DFT-r2SCAN predicts that an O atom (of a hydroxyl; neighbours In at 2.07 Å (which has 5 O), In at 2.15 Å (6 O); H at 0.989 Å; 0.99 Å from the defect) at interstitial H (charge +1; as a hydroxyl; nearest metals Zn at 2.4 Å, In at 2.6 Å, In at 2.7 Å, In at 2.7 Å and Zn at 3.0 Å) in amorphous In-Zn oxide (In:Zn = 2:1) (remark: not checked against measurements; a learned potential made the glass; includes a lasting rearrangement of the glass; without the cell's charged background, about 0.2 eV higher per unit of positive charge; with the core hole its sign may differ) has an O 1s binding energy shift in the initial-state approximation, relative to the O mean in the pristine film of 0.52 eV and an initial-state O 1s core-level binding energy shift relative to the same atom in the defect-free structure of 0.96 eV.

r²SCAN+rVV10 predicts that one NO molecule on free-standing graphene with a six-atom hole (one ring) whose 6 rim atoms are replaced by O (at the transition state for passing through) (remark: within the noise) has an imaginary frequency along the reaction coordinate with the sheet fixed of 20 cm-1.

RPBE//rev-vdW-DF2 predicts that the reaction TiCp2(NH)* → TiCp2* + NH* on N/Ti-terminated TiN(100) has an E_a from the adsorbed reactant of 2.32 eV.

RPBE on r²SCAN geometries gives P substituting for W in amorphous W36Si14N50 (mean over sites) (remark: not checked against measurements; a learned potential made the glass; the glass settled further at some sites) a formation energy of the substitutional atom, bulk P and W references of 0.54 eV.

r²SCAN with semicore states gives an O atom (bonded to 2 Ga and 1 Zn at 1.81 to 1.98 Å) in amorphous Ga-Zn mixed oxide with a molar Ga-to-Zn ratio of 2:1 (defect-free, quenched sample 7) (remark: such values missed their lab check; a learned potential made the glass) an oxygen-17 quadrupolar coupling C_Q of 5.42 MHz.

HSE06 + one-dimensional multiphonon theory gives an O-site vacancy (V_O) in rutile tin dioxide in P42/mnm (net spin 1 μB at charge +1 and 0 μB at charge 0) (remark: from an extrapolated curve; near or past the s-wave limit, so it only shows fast capture; such values missed their lab check badly, and real capture can be far faster) an electron trapping cross-section at 300 K, direct multiphonon mechanism, trap charge +1 before capture of 7.1e-13 cm², an electron trapping cross-section at 150 K, direct multiphonon mechanism, trap charge +1 before capture of 1.1e-12 cm², an electron trapping cross-section at 450 K, direct multiphonon mechanism, trap charge +1 before capture of 5.5e-13 cm², a C_n (300 K, direct multiphonon capture, defect charge q = +1 before capture) of 1.7e-05 cm³/s and a thermal activation energy of σ_n near 300 K, electron capture at q = +1 of -0.02 eV.

DFT-HSE06 predicts that the B–Cl complex (B_C–Cl_C) in 4H-silicon carbide in P63mc (in its lowest form at each charge) (remark: its two charges lie on unlike sites or axes; not checked against measurements) has an ε(+1/0) − E_VBM at ΔV/V = -1.5% (hydrostatic) of 2.404 eV, an ε(+1/0) − E_VBM at ΔV/V = +1.5% (hydrostatic) of 2.375 eV, a defect level E(+1/0) − E_v, (001) biaxial strain of -2% of 2.403 eV, a defect level E(+1/0) − E_v, (001) biaxial strain of +2% of 2.169 eV, a (+1/0) charge transition level above the VBM at -1% strain under uniaxial stress along [100], most favorable defect orientation of 2.317 eV and a (+1/0) charge transition level above the VBM at +1% strain under uniaxial stress along [100], most favorable defect orientation of 2.314 eV.

LC-ωPBE-D3(BJ)/SMD//B3LYP-D4 with no outer waters gives ligand exchange in water ([Hg(CH3N5)(OH)(H2O)2]⁺ + CH2N5⁻ ⇄ [Hg(CH2N5)2(H2O)2] + H2O) (ligand, in any protonation state: 5-aminotetrazolate) (remark: the same calculation in ωB97M-V/SMD missed its lab check; the method's mean absolute error on like measurements is 10.4 log units) a log10 K_assoc at T = 25 °C of 10.0.

DFT-PBEsol predicts that the band of the bend of SiH bonded to three Si (2 modes per cell) at the reacting site after the step AsH3(g) → AsH2* + H* (at an adatom and the nearest rest atom (bare Si and bare Si)) on clean Si(111)-2×2 with adatoms (1.5 nm² cell) (remark: not checked against measurements; the product may have lower forms; rough, from few k-points) has an IR intensity per cell summed over both in-plane directions of 590 km/mol.

r²SCAN ΔSCF on r²SCAN+rVV10 geometries gives an O atom (bonded to C and Si, and to W of the surface; one of 2 alike) of intact adsorbed Si(OEt)4 on pristine W(110) (coverage 0.88 per nm²) (remark: not checked against measurements; partly dissociated, with a bond stretched by over 18%; at best metastable, as a reacted form is lower) a core-level O 1s binding-energy shift (relative to O bonded to C and Si in gaseous Si(OEt)4, after adding the adsorbate-free surface's work function) of -0.48 eV, an initial-state part of the O 1s shift (relative to O bonded to C and Si in gaseous Si(OEt)4, after adding the adsorbate-free surface's work function) of 2.28 eV and a final-state (screening) part of the O 1s shift (relative to O bonded to C and Si in gaseous Si(OEt)4, after adding the adsorbate-free surface's work function) of -2.76 eV.

optB88-vdW//rev-vdW-DF2 predicts that the gas–solid reaction Nb(CH3O)5(g) + 2 SiCl4(g) + 3/2 H2(g) -> NbSi2(s) + 5 HCHO(g) + 8 HCl(g) (remark: this method missed its lab check, putting depositions too far uphill) has a reaction energy from total electronic energies of 14.19 eV, a Δ_rG at 200 °C, p_i = 1 bar for every gas of 7.43 eV, a Δ_rG at 300 °C, p_i = 1 bar for every gas of 6.23 eV and a Δ_rG at 400 °C, p_i = 1 bar for every gas of 5.03 eV.

PBEsol on HSE06 geometries predicts that interstitial Co in alpha-Al2O3 in R-3c (charge +1, spin 1, about S6 symmetry, nucleus: Al with 6 O at 1.84 to 1.97 Å, 3.68 Å from the atom with the most spin, mean of 6 alike) (remark: the isotropic part lacks core polarization) has an isotropic component of the aluminum-27 hyperfine interaction of 3.13 MHz and a ²⁷Al dipolar hyperfine coupling b (A_∥ = a_iso + 2b) of 0.53 MHz.

PBEsol ΔSCF on r²SCAN+rVV10 geometries gives a Cl atom (in AlCl2; bonded to Al; one of 2 alike) of the adsorbed product of the step Si-H* + AlCl3 → Si-AlCl2* + HCl on hydrogen-passivated Si0.5Ge0.5(100)-2×1 surface (one H on each dimer atom) (coverage 0.82 per nm²) (remark: its lab check passed, but had no case like this; one random arrangement of the alloy; the product may have lower forms) an E_B(Cl 2p3/2) (adsorbate-free surface E_vac = 0, calibrated to one experimental line) of 204.14 eV.

DFT-r2SCAN gives the O–H complex (O_P–H_i) in zincblende gallium phosphide (charge 0, C3v symmetry, local vibrational mode: the 3rd highest of 4, shared by the defect's O and H, 2-fold degenerate) (remark: the cell may be too small) a harmonic ¹⁶O → ¹⁸O isotope shift for the defect O atom of -14.4 cm-1.

r²SCAN+rVV10 predicts that a C atom (bonded to 3 H and Si; one of 5 alike) of intact adsorbed SiMe3(NHSiMe3) on pristine Ta(110) (coverage 0.81 per nm²) has a minimum C–H bond length of 1.09 Å, a max. C-H bond distance of 1.10 Å, an interatomic distance between bonded C and Si atoms of 1.87 Å and a height z (z = 0 at the top heavy atom of the adsorbate-free surface) of 5.0 Å.

r²SCAN on r²SCAN+rVV10 geometries predicts that intact adsorbed Hf(NMe2)4 on pristine (10-10) facet of β-phase Si3N4 (coverage 0.76 per nm²) (remark: at best metastable, as a reacted form is lower; a bond of the surface opens) has an adsorbate-induced vacuum level shift relative to the adsorbate-free surface of -2.36 eV.